{"compound": "protonolysis reaction Rh(CH2CHCH2)(CO)2 + CH3C(O)OH → Rh(CH3C(O)O)(CO)2 + CH3CHCH2 in the gas phase", "method": "transition-state theory with Eckart tunneling on ωB97M-V//ωB97X-D3(BJ)", "remark": "this method missed its lab check on rates; part of the path wasn't followed, so the barrier may be higher", "high-pressure-limit log₁₀(reaction efficiency per collision) at 100 °C": -14.8, "high-pressure-limit log₁₀(reaction efficiency per collision) at 200 °C": -13.1, "high-pressure-limit log₁₀(reaction efficiency per collision) at 300 °C": -11.9, "high-pressure-limit log₁₀(reaction efficiency per collision) at 400 °C": -11.0}
{"compound": "addition channel of the gas-phase WO2Cl2 + HF reaction leading to WO(OH)Cl2F", "method": "transition-state theory with Eckart tunneling on ωB97M-V//ωB97X-D3(BJ)", "remark": "not checked against measurements; part of the path wasn't followed, so the barrier may be higher; may be far slower at low pressure", "high-pressure-limit log₁₀(reaction efficiency per collision) at 100 °C": -7.8, "high-pressure-limit log₁₀(reaction efficiency per collision) at 200 °C": -7.1, "high-pressure-limit log₁₀(reaction efficiency per collision) at 300 °C": -6.6, "high-pressure-limit log₁₀(reaction efficiency per collision) at 400 °C": -6.2}
{"compound": "the gas-phase protolysis MoO2(CH3O)Cl + CH3OH → MoO2(CH3O)2 + HCl", "method": "transition-state theory with Eckart tunneling on ωB97M-V//ωB97X-D3(BJ)", "remark": "this method missed its lab check on rates", "high-pressure-limit log₁₀(reaction efficiency per collision) at 100 °C": -9.2, "high-pressure-limit log₁₀(reaction efficiency per collision) at 200 °C": -8.4, "high-pressure-limit log₁₀(reaction efficiency per collision) at 300 °C": -7.9, "high-pressure-limit log₁₀(reaction efficiency per collision) at 400 °C": -7.5}
{"compound": "protolytic elimination of CH4 from B(CH3)3 + CH3SH to form B(CH3)2(SCH3) in the gas phase", "method": "transition-state theory with Eckart tunneling on ωB97M-V//ωB97X-D3(BJ)", "remark": "this method missed its lab check on rates", "high-pressure-limit log₁₀(reaction efficiency per collision) at 100 °C": -18.6, "high-pressure-limit log₁₀(reaction efficiency per collision) at 200 °C": -15.8, "high-pressure-limit log₁₀(reaction efficiency per collision) at 300 °C": -14.0, "high-pressure-limit log₁₀(reaction efficiency per collision) at 400 °C": -12.6}
{"compound": "the gas-phase reaction MoO2(acac)2 + cyclo[NHSiH2NHSiH2] → MoO(cyclo[NSiH2NHSiH2])(acac)2(OH)", "system": "second reactant: a molecular model of a silazane ring of two Si; surface modeled: silicon nitride; acac: acetylacetonate", "method": "transition-state theory with Eckart tunneling on ωB97M-V//ωB97X-D3(BJ)", "remark": "not checked against measurements; a structure keeps a stray imaginary mode", "high-pressure-limit log₁₀(reaction efficiency per collision) at 100 °C": -23.8, "high-pressure-limit log₁₀(reaction efficiency per collision) at 200 °C": -20.4, "high-pressure-limit log₁₀(reaction efficiency per collision) at 300 °C": -18.1, "high-pressure-limit log₁₀(reaction efficiency per collision) at 400 °C": -16.5}
{"compound": "gas-phase ligand exchange Rh(hfac)(CO)2 + Zn(C2H5)2 → Rh(C2H5)(CO)2 + Zn(C2H5)(hfac)", "system": "hfac: hexafluoroacetylacetonate", "method": "transition-state theory with Eckart tunneling on ωB97M-V//ωB97X-D3(BJ)", "remark": "not checked against measurements", "high-pressure-limit log₁₀(reaction efficiency per collision) at 100 °C": -8.9, "high-pressure-limit log₁₀(reaction efficiency per collision) at 200 °C": -8.5, "high-pressure-limit log₁₀(reaction efficiency per collision) at 300 °C": -8.2, "high-pressure-limit log₁₀(reaction efficiency per collision) at 400 °C": -8.0}
{"compound": "protolytic elimination of HCl from WOCl3F + HF to form WOCl2F2 in the gas phase", "method": "transition-state theory with Eckart tunneling on ωB97M-V//ωB97X-D3(BJ)", "remark": "this method missed its lab check on rates", "high-pressure-limit log₁₀(reaction efficiency per collision) at 100 °C": -7.1, "high-pressure-limit log₁₀(reaction efficiency per collision) at 200 °C": -6.5, "high-pressure-limit log₁₀(reaction efficiency per collision) at 300 °C": -6.1, "high-pressure-limit log₁₀(reaction efficiency per collision) at 400 °C": -5.8}
{"compound": "gas-phase ligand-exchange reaction MoBr4 + Al(CH3)3 → Mo(CH3)Br3 + Al(CH3)2Br", "method": "transition-state theory with Eckart tunneling on ωB97M-V//ωB97X-D3(BJ) (ωB97X-V for some structures)", "remark": "not checked against measurements; in ωB97M-V at 300 °C it's limited by collisions, so only an upper bound; one step's saddle wasn't found in DFT; overstated, as the saddle lies below the reactants", "high-pressure-limit log₁₀(reaction efficiency per collision) at 100 °C": 0.0, "high-pressure-limit log₁₀(reaction efficiency per collision) at 200 °C": 0.0, "high-pressure-limit log₁₀(reaction efficiency per collision) at 300 °C": -0.1, "high-pressure-limit log₁₀(reaction efficiency per collision) at 400 °C": -0.4}
{"compound": "gas-phase protolysis Ti(CH3)2Cp2 + HCOOH → Ti(HCOO)(CH3)2Cp + CpH", "method": "transition-state theory with Eckart tunneling on ωB97M-V//ωB97X-D3(BJ)", "remark": "this method missed its lab check on rates; part of the path wasn't followed, so the barrier may be higher", "high-pressure-limit log₁₀(reaction efficiency per collision) at 100 °C": -18.7, "high-pressure-limit log₁₀(reaction efficiency per collision) at 200 °C": -16.0, "high-pressure-limit log₁₀(reaction efficiency per collision) at 300 °C": -14.2, "high-pressure-limit log₁₀(reaction efficiency per collision) at 400 °C": -12.8}
{"compound": "gas-phase protolysis Ti(N(CH3)2)3Cp + HI → Ti(N(CH3)2)2CpI + HN(CH3)2", "method": "transition-state theory with Eckart tunneling on ωB97M-V//ωB97X-D3(BJ)", "remark": "this method missed its lab check on rates; in ωB97M-V at 300 °C it's limited by collisions, so only an upper bound; overstated, as the saddle lies below the reactants", "high-pressure-limit log₁₀(reaction efficiency per collision) at 100 °C": 0.0, "high-pressure-limit log₁₀(reaction efficiency per collision) at 200 °C": 0.0, "high-pressure-limit log₁₀(reaction efficiency per collision) at 300 °C": 0.0, "high-pressure-limit log₁₀(reaction efficiency per collision) at 400 °C": 0.0}
{"compound": "gas-phase oxidative addition of CH3OH to MoI4 to form MoH(CH3O)I4", "method": "transition-state theory with Eckart tunneling on ωB97M-V//ωB97X-D3(BJ)", "remark": "this method missed its lab check on rates; spin-contaminated; needs a change of spin, so may be far slower; may be far slower at low pressure; a path in another spin may be far faster", "log10 of the per-collision reaction probability for the singlet pathway at 100 °C in the high-pressure limit": -33.0, "log10 of the per-collision reaction probability for the singlet pathway at 200 °C in the high-pressure limit": -27.0, "log10 of the per-collision reaction probability for the singlet pathway at 300 °C in the high-pressure limit": -23.0, "log10 of the per-collision reaction probability for the singlet pathway at 400 °C in the high-pressure limit": -20.2}
{"compound": "gas-phase silylation reaction CrO2Cl2 + Si2Cl6 → CrO2(SiCl3)Cl + SiCl4", "method": "transition-state theory with Eckart tunneling on ωB97M-V//ωB97X-D3(BJ)", "remark": "not checked against measurements", "high-pressure-limit log₁₀(reaction efficiency per collision) at 100 °C": -37.0, "high-pressure-limit log₁₀(reaction efficiency per collision) at 200 °C": -30.5, "high-pressure-limit log₁₀(reaction efficiency per collision) at 300 °C": -26.2, "high-pressure-limit log₁₀(reaction efficiency per collision) at 400 °C": -23.1}
{"compound": "the gas-phase insertion SiHCl3 + GeH2 → GeH3SiCl3", "method": "transition-state theory with Eckart tunneling on ωB97M-V//ωB97X-D3(BJ)", "remark": "this method missed its lab check on rates; a lower saddle may exist; overstated, as the saddle lies below the reactants; may be far slower at low pressure", "high-pressure-limit log₁₀(reaction efficiency per collision) at 100 °C": -4.2, "high-pressure-limit log₁₀(reaction efficiency per collision) at 200 °C": -4.2, "high-pressure-limit log₁₀(reaction efficiency per collision) at 300 °C": -4.2, "high-pressure-limit log₁₀(reaction efficiency per collision) at 400 °C": -4.2}
{"compound": "gas-phase ligand-exchange reaction Ti(CH3)Cl3 + Zn(C2H5)2 → Ti(C2H5)(CH3)Cl2 + Zn(C2H5)Cl", "method": "transition-state theory with Eckart tunneling on ωB97M-V//ωB97X-D3(BJ)", "remark": "not checked against measurements; part of the path wasn't followed, so the barrier may be higher; overstated, as the saddle lies below the reactants", "high-pressure-limit log₁₀(reaction efficiency per collision) at 100 °C": -7.3, "high-pressure-limit log₁₀(reaction efficiency per collision) at 200 °C": -7.2, "high-pressure-limit log₁₀(reaction efficiency per collision) at 300 °C": -7.1, "high-pressure-limit log₁₀(reaction efficiency per collision) at 400 °C": -7.1}
{"compound": "gas-phase ligand exchange Mo(CH2CHCH2)Cp(CO)2 + Al(CH3)2Cl → MoCpCl(CO)2 + Al(CH2CHCH2)(CH3)2", "method": "transition-state theory with Eckart tunneling on ωB97M-V//ωB97X-D3(BJ)", "remark": "not checked against measurements; one step's saddle wasn't found in DFT", "high-pressure-limit log₁₀(reaction efficiency per collision) at 100 °C": -22.6, "high-pressure-limit log₁₀(reaction efficiency per collision) at 200 °C": -17.6, "high-pressure-limit log₁₀(reaction efficiency per collision) at 300 °C": -14.8, "high-pressure-limit log₁₀(reaction efficiency per collision) at 400 °C": -13.4}
{"compound": "gas-phase protolysis Rh(EtCp)(cod) + N2H4 → Rh(NH2NH)(cod) + EtCpH", "system": "EtCpH: 1-ethylcyclopentadiene, cod: 1,5-cyclooctadiene", "method": "transition-state theory with Eckart tunneling on ωB97M-V//ωB97X-D3(BJ)", "remark": "this method missed its lab check on rates", "high-pressure-limit log₁₀(reaction efficiency per collision) at 100 °C": -24.8, "high-pressure-limit log₁₀(reaction efficiency per collision) at 200 °C": -20.7, "high-pressure-limit log₁₀(reaction efficiency per collision) at 300 °C": -18.1, "high-pressure-limit log₁₀(reaction efficiency per collision) at 400 °C": -16.2}
{"compound": "protolytic elimination of HBr from TaBr5 + PH3 to form Ta(PH2)Br4 in the gas phase", "method": "transition-state theory with Eckart tunneling on ωB97M-V//ωB97X-D3(BJ)", "remark": "this method missed its lab check on rates", "high-pressure-limit log₁₀(reaction efficiency per collision) at 100 °C": -16.8, "high-pressure-limit log₁₀(reaction efficiency per collision) at 200 °C": -14.2, "high-pressure-limit log₁₀(reaction efficiency per collision) at 300 °C": -12.4, "high-pressure-limit log₁₀(reaction efficiency per collision) at 400 °C": -11.2}
{"compound": "gas-phase reaction between Rh(hfac)(CO)2 and Al(CH3)2Cl that forms RhCl(CO)2 and Al(hfac)(CH3)2", "system": "hfac: hexafluoroacetylacetonate", "method": "transition-state theory with Eckart tunneling on ωB97M-V//ωB97X-D3(BJ)", "remark": "not checked against measurements; overstated, as the saddle lies below the reactants", "high-pressure-limit log₁₀(reaction efficiency per collision) at 100 °C": -0.4, "high-pressure-limit log₁₀(reaction efficiency per collision) at 200 °C": -1.3, "high-pressure-limit log₁₀(reaction efficiency per collision) at 300 °C": -2.2, "high-pressure-limit log₁₀(reaction efficiency per collision) at 400 °C": -2.8}
{"compound": "the gas-phase ligand exchange NbHCl4 + SiH4 → NbH2Cl3 + SiH3Cl", "method": "transition-state theory with Eckart tunneling on ωB97M-V//ωB97X-D3(BJ)", "remark": "not checked against measurements", "high-pressure-limit log₁₀(reaction efficiency per collision) at 100 °C": -15.8, "high-pressure-limit log₁₀(reaction efficiency per collision) at 200 °C": -13.4, "high-pressure-limit log₁₀(reaction efficiency per collision) at 300 °C": -11.8, "high-pressure-limit log₁₀(reaction efficiency per collision) at 400 °C": -10.7}
{"compound": "the gas-phase ligand exchange Ta((CH3)3CN)(N(CH3)2)3 + Al(CH3)3 → Ta((CH3)3CN)(N(CH3)2)2(CH3) + Al(N(CH3)2)(CH3)2", "method": "transition-state theory with Eckart tunneling on ωB97M-V//ωB97X-D3(BJ)", "remark": "not checked against measurements; overstated, as the saddle lies below the reactants; the pair may be trapped as a complex", "high-pressure-limit log₁₀(reaction efficiency per collision) at 100 °C": -5.0, "high-pressure-limit log₁₀(reaction efficiency per collision) at 200 °C": -5.6, "high-pressure-limit log₁₀(reaction efficiency per collision) at 300 °C": -6.0, "high-pressure-limit log₁₀(reaction efficiency per collision) at 400 °C": -6.2}
{"compound": "gas-phase reaction HfCp2Cl2 + cyclo[CH2SiH2CH2SiH2] → Hf(CH2SiH2CH2SiH2(cyclo[CHCHCHCHCH]))CpCl2", "system": "second reactant: a molecular model of a carbosilane ring of two Si; surface modeled: a low-k organosilicate", "method": "transition-state theory with Eckart tunneling on ωB97M-V//ωB97X-D3(BJ)", "remark": "not checked against measurements; another of the model's groups binds in the highest saddle, which may lie too low", "high-pressure-limit log₁₀(reaction efficiency per collision) at 100 °C": -36.0, "high-pressure-limit log₁₀(reaction efficiency per collision) at 200 °C": -29.8, "high-pressure-limit log₁₀(reaction efficiency per collision) at 300 °C": -25.8, "high-pressure-limit log₁₀(reaction efficiency per collision) at 400 °C": -22.9}
{"compound": "gas-phase ligand-exchange reaction MoOCl4 + In(CH3)3 → MoO(CH3)Cl3 + In(CH3)2Cl", "method": "transition-state theory with Eckart tunneling on ωB97M-V//ωB97X-D3(BJ)", "remark": "not checked against measurements; part of the path wasn't followed, so the barrier may be higher; overstated, as the saddle lies below the reactants", "high-pressure-limit log₁₀(reaction efficiency per collision) at 100 °C": -4.5, "high-pressure-limit log₁₀(reaction efficiency per collision) at 200 °C": -5.0, "high-pressure-limit log₁₀(reaction efficiency per collision) at 300 °C": -5.3, "high-pressure-limit log₁₀(reaction efficiency per collision) at 400 °C": -5.4}
{"compound": "the gas-phase protolysis IrF6 + CH3SH → Ir(CH3S)F5 + HF", "method": "transition-state theory with Eckart tunneling on ωB97M-V//ωB97X-D3(BJ)", "remark": "this method missed its lab check on rates; one step's saddle wasn't found in DFT; needs a change of spin, so may be far slower; strong spin-orbit coupling is left out", "log10 P_rxn per collision at 100 °C, quartet path, k∞ limit": -3.8, "log10 P_rxn per collision at 200 °C, quartet path, k∞ limit": -3.6, "log10 P_rxn per collision at 300 °C, quartet path, k∞ limit": -3.5, "log10 P_rxn per collision at 400 °C, quartet path, k∞ limit": -3.5}
{"compound": "gas-phase ligand-exchange reaction SiH2I2 + Al(C2H5)3 → SiH2ICH2CH3 + Al(C2H5)2I", "method": "transition-state theory with Eckart tunneling on ωB97M-V//ωB97X-D3(BJ)", "remark": "not checked against measurements", "high-pressure-limit log₁₀(reaction efficiency per collision) at 100 °C": -14.5, "high-pressure-limit log₁₀(reaction efficiency per collision) at 200 °C": -12.9, "high-pressure-limit log₁₀(reaction efficiency per collision) at 300 °C": -11.8, "high-pressure-limit log₁₀(reaction efficiency per collision) at 400 °C": -11.0}
{"compound": "the gas-phase silylation SiH2I2 + Si2Cl6 → SiHI2SiCl3 + SiHCl3", "method": "transition-state theory with Eckart tunneling on ωB97M-V//ωB97X-D3(BJ)", "remark": "not checked against measurements", "high-pressure-limit log₁₀(reaction efficiency per collision) at 100 °C": -44.1, "high-pressure-limit log₁₀(reaction efficiency per collision) at 200 °C": -36.2, "high-pressure-limit log₁₀(reaction efficiency per collision) at 300 °C": -31.0, "high-pressure-limit log₁₀(reaction efficiency per collision) at 400 °C": -27.3}
{"compound": "gas-phase ligand exchange Cu(P(CH3)3)(acac) + AlCl3 → Cu(P(CH3)3)Cl + Al(acac)Cl2", "system": "acac: acetylacetonate", "method": "transition-state theory with Eckart tunneling on ωB97M-V//ωB97X-D3(BJ)", "remark": "not checked against measurements; in ωB97M-V at 300 °C it's limited by collisions, so only an upper bound; a lower saddle may exist; overstated, as the saddle lies below the reactants", "high-pressure-limit log₁₀(reaction efficiency per collision) at 100 °C": 0.0, "high-pressure-limit log₁₀(reaction efficiency per collision) at 200 °C": 0.0, "high-pressure-limit log₁₀(reaction efficiency per collision) at 300 °C": 0.0, "high-pressure-limit log₁₀(reaction efficiency per collision) at 400 °C": 0.0}
{"compound": "the gas-phase oxidative addition Ir(Me-amd)(CO)2 + SiH2Cl2 → Ir(Me-amd)(SiH2Cl)Cl(CO)2", "system": "Me-amd: N,N'-dimethylacetamidinate", "method": "transition-state theory with Eckart tunneling on ωB97M-V//ωB97X-D3(BJ)", "remark": "this method missed its lab check on rates; may be far slower at low pressure", "high-pressure-limit log₁₀(reaction efficiency per collision) at 100 °C": -16.2, "high-pressure-limit log₁₀(reaction efficiency per collision) at 200 °C": -14.2, "high-pressure-limit log₁₀(reaction efficiency per collision) at 300 °C": -12.8, "high-pressure-limit log₁₀(reaction efficiency per collision) at 400 °C": -11.8}
{"compound": "protolytic elimination of CH4 from Ta(CH3)Cl2I2 + HI to form TaCl2I3 in the gas phase", "method": "transition-state theory with Eckart tunneling on ωB97M-V//ωB97X-D3(BJ)", "remark": "this method missed its lab check on rates", "high-pressure-limit log₁₀(reaction efficiency per collision) at 100 °C": -11.1, "high-pressure-limit log₁₀(reaction efficiency per collision) at 200 °C": -9.8, "high-pressure-limit log₁₀(reaction efficiency per collision) at 300 °C": -9.0, "high-pressure-limit log₁₀(reaction efficiency per collision) at 400 °C": -8.4}
{"compound": "the gas-phase protolysis MoBr4 + HN(CH3)2 → Mo(N(CH3)2)Br3 + HBr", "method": "transition-state theory with Eckart tunneling on ωB97M-V//ωB97X-D3(BJ)", "remark": "this method missed its lab check on rates", "high-pressure-limit log₁₀(reaction efficiency per collision) at 100 °C": -8.8, "high-pressure-limit log₁₀(reaction efficiency per collision) at 200 °C": -7.9, "high-pressure-limit log₁₀(reaction efficiency per collision) at 300 °C": -7.3, "high-pressure-limit log₁₀(reaction efficiency per collision) at 400 °C": -6.9}
{"compound": "gas-phase protolysis RhCp(CO)2 + CH3C(O)OH → Rh(CH3C(O)O)(CO)2 + CpH", "method": "transition-state theory with Eckart tunneling on ωB97M-V//ωB97X-D3(BJ)", "remark": "this method missed its lab check on rates; part of the path wasn't followed, so the barrier may be higher", "high-pressure-limit log₁₀(reaction efficiency per collision) at 100 °C": -18.8, "high-pressure-limit log₁₀(reaction efficiency per collision) at 200 °C": -16.2, "high-pressure-limit log₁₀(reaction efficiency per collision) at 300 °C": -14.5, "high-pressure-limit log₁₀(reaction efficiency per collision) at 400 °C": -13.2}
{"compound": "protolytic elimination of HF from WOF3I + HI to form WOF2I2 in the gas phase", "method": "transition-state theory with Eckart tunneling on ωB97M-V//ωB97X-D3(BJ)", "remark": "this method missed its lab check on rates", "high-pressure-limit log₁₀(reaction efficiency per collision) at 100 °C": -12.2, "high-pressure-limit log₁₀(reaction efficiency per collision) at 200 °C": -10.6, "high-pressure-limit log₁₀(reaction efficiency per collision) at 300 °C": -9.6, "high-pressure-limit log₁₀(reaction efficiency per collision) at 400 °C": -8.8}
{"compound": "addition channel of the gas-phase MoOCl4 + HF reaction leading to Mo(OH)Cl4F", "method": "transition-state theory with Eckart tunneling on ωB97M-V//ωB97X-D3(BJ)", "remark": "not checked against measurements; may be far slower at low pressure", "high-pressure-limit log₁₀(reaction efficiency per collision) at 100 °C": -19.8, "high-pressure-limit log₁₀(reaction efficiency per collision) at 200 °C": -16.5, "high-pressure-limit log₁₀(reaction efficiency per collision) at 300 °C": -14.4, "high-pressure-limit log₁₀(reaction efficiency per collision) at 400 °C": -12.8}